First-principles data

Compound & Symmetry & Case & Theory & Computed minimum direct band gap [eV] \\
\hline
Ga2Sc3N5 & R3m & on the lattice of Ga2Al3N5 & rMS-RPBEl & 3.152 \\
Ga$_3$Al$_4$P$_3$As$_4$ & R3m & on the lattice of In3Al4P3As4 & r2SCAN & 1.089 \\